DFT results

| Crystal | Method | Remark | d(Cu–Cl) at the transition state for the bond being cleaved [Å] | d(Al–Cl) at the transition state for the incipient bond [Å] | ν_imag of the transition state (magnitude, slab frozen) [1/cm] | Transition-state net Bader charge of the adsorbate [e] | ZPE difference between transition state and initial state [eV] |
|---|---|---|---|---|---|---|---|
| Cl abstraction from CuCl* by Al(N(CH3)2)2* to produce Cu* and Al(N(CH3)2)2Cl* on the Al-terminated θ-CuAl2(001) slab | rev-vdW-DF2 | the barrier may be too low, as DFT didn't follow the whole path | 2.58 | 2.77 | 77 | -1.88 | -0.02 |